We ran DFT (PBEsol) on Al$_3$GaGeO$_8$ (space group Cm) and found that its speed of sound (shear waves, polycrystal) is 4.559 km s⁻¹ and its θ$_D$^el is 696.1 K. When ordered MgS$_{0.5}$Se$_{0.25}$Te$_{0.25}$ (space group R3m) is calculated with PET-MAD-S 1.6 (machine-learned potential) (remark: without LO-TO splitting), the top zone-centre optical mode is 381 1/cm. We ran DFT (PBEsol) on Rb2AsOF5 (space group I4mm) and found that its calculated smallest direct gap is 3.453 eV. We ran DFT-LDA on NbRuCo$_2$ (space group P4/mmm) (+4.5% shear strain between [001] and [110]) and found that its calculated bandgap energy is 0.0 eV.